Simulation summary

With r²SCAN, we obtain for Ge2SbAs3 in Pbam, no. 55 an average volume per atom of 27 A^3/atom. With HSE06 with spin-orbit coupling, we obtain for SnGeTe2 in R3m a minimum direct gap minus fundamental gap from HSE06 with spin-orbit coupling of 0.24 eV and a SOC-induced band gap narrowing (HSE06) of 0.17 eV. With strained cells' levels (r2SCAN, without spin-orbit coupling), we obtain for Zn2AuInTe4 in Pc (temperature: 300, bands: hse06, carriers: electrons, doping: 19) a CBM deformation potential E_def of 6.5 eV. With Boltzmann equation in PET-OMAD, on a structure that the potential relaxed and DFT didn't, we obtain for MgZr2Ge2B2O12 in R-3 (temperature: 300) an average phonon thermal conductivity at 300 K from Boltzmann transport with an ML potential of 7.38 W/m-K, a κ_ph at 300 K along the most thermally conductive direction, from the BTE using a machine learning potential (MLP) of 9.03 W/m-K, a lattice thermal conductivity along the least conductive direction at 300 K (BTE, machine-learned potential) of 4.10 W/m-K, an anisotropy factor κ_lat(max)/κ_lat(min) at T = 300 K from the BTE with MLIP force constants of 2.20, a MLIP-BTE average κ_lat at 300 K with no isotope scattering of 7.55 W/m-K and a mean ratio of phonon linewidth to phonon frequency at 300 K from the Boltzmann equation with MLIP force constants of 1.30 %. With HSE, we obtain for DyScSe3 in Pnma (remark: 4f levels left out) a calculated band gap of 2.1 eV. With r2SCAN+rVV10, we obtain for the thallium scandium selenide TlScSe2 in R-3m, no. 166 (temperature: 300) a lattice thermal conductivity along the most conductive direction at 300 K (BTE, r2SCAN) of 1.96 W/m-K, a Tr(κ_L)/3 of the isotopically pure material at 300 K (BTE, r2SCAN functional) of 1.77 W/m-K, a τ_4ph⁻¹/τ_tot⁻¹ for heat-carrying modes (r2SCAN-BTE, T = 300 K) of 23.5 %, a mean free path above which phonons carry half of the heat at 300 K (Boltzmann transport, r²SCAN) of 5.2 nm, an aa component of the lattice thermal conductivity tensor at 300 K (BTE with r2SCAN force constants) of 1.96 W/m-K and a b-axis κ_l at T = 300 K obtained by solving the BTE with the r²SCAN functional of 1.96 W/m-K. With r²SCAN, we obtain for Ta2O3F3 in C2/c a bulk modulus B_0 of 163 GPa. With r²SCAN, we obtain for Ni5Ge3 in Cm an enthalpy of formation of -0.2 eV atom⁻¹. Calculations on CaLaSn6 intermetallic in Fm-3m, no. 225 with r²SCAN yield an average volume per atom of 27 A^3/atom. Calculations on MoBO3 in P6322 with r2SCAN+U yield an enthalpy of formation of -2.3 eV atom⁻¹. With r²SCAN, we obtain for Cs4Hf3O7(O2) in P2_1/m, no. 11 a density ρ of 6.43 g/cc, an E_hull (compound itself excluded from the hull) of 96 meV per atom and an E_coh of 5.62 eV atom⁻¹. Calculations on La2NiIr3 intermetallic in R-3m, no. 166 with r2SCAN, quasi-harmonic to first order yield an average linear CTE at 300 K (r2SCAN) of 9.6 ×10⁻⁶ K⁻¹, a mean linear CTE (300–1000 K, r2SCAN) of 9.9 ×10⁻⁶ K⁻¹, an average Grüneisen parameter at 300 K (r2SCAN) of 2.12 and an α_V B_T (300 K, r²SCAN) of 4.73 MPa/K. With r2SCAN+rVV10, we obtain for a (1 1 2)-oriented surface of strontium copper germanide SrCu2Ge2 in I4/mmm, no. 139 a workfunction of 4.0 eV. Calculations on Ca2Hf2OF12 in Cm with r2SCAN+rVV10 yield an enthalpy of formation of -3.7 eV atom⁻¹. With HSE, we obtain for NaHf(CN2)N in Cmme, no. 67 a calculated minimum direct band gap of 2.76 eV. With G₀W₀@r2SCAN, we obtain for YMoB4 in Pbam (start: r²SCAN, carriers: electrons) a minimum eigenvalue of the G0W0 electron effective mass tensor of 0.44 m₀, a G0W0 electron effective mass along the heaviest direction of 0.64 m₀, an assured electron density-of-states effective mass (G0W0) of 1.43 m₀, an electron Fermi-surface complexity factor from one-shot GW of 4.7 and an assured n-type complexity factor calculated with G0W0 of 4.7. With r²SCAN, we obtain for NdCrOSeS in C2/m, no. 12 a bulk modulus B_0 of 108 GPa. Calculations on the tungsten molybdenum iridium boride WMoIrB2 in Imm2, no. 44 with r2SCAN, intrinsic part, bands filled at 300 K yield an intrinsic spin Hall conductivity calculated with r²SCAN of 22 ħ/e S/cm and a r²SCAN intrinsic SHC for a spin current polarized along its flow direction of 267 ħ/e S/cm. With r²SCAN, we obtain for PrFeOS2 in Pbcm a G of 22 GPa and a modulus of elasticity in tension of 61 GPa. With HSE, we obtain for Cs5GeSbAs2 in Pnma, no. 62 a calculated band gap of 1.1 eV. With r²SCAN, we obtain for Mg3H4O in P3m1, no. 156 a calculated minimum direct band gap of 5.24 eV. With r2SCAN+rVV10, we obtain for the tin selenide SnSe2 in R-3m, no. 166 a bulk modulus B_0 of 32 GPa. Calculations on V2Mn5Co2Al3 intermetallic in I-4m2, no. 119 with r²SCAN yield an average volume per atom of 13 A^3/atom. Calculations on TaWCuAl5 intermetallic in Pmm2, no. 25 with r²SCAN yield a G of 107 GPa and a modulus of elasticity in tension of 261 GPa.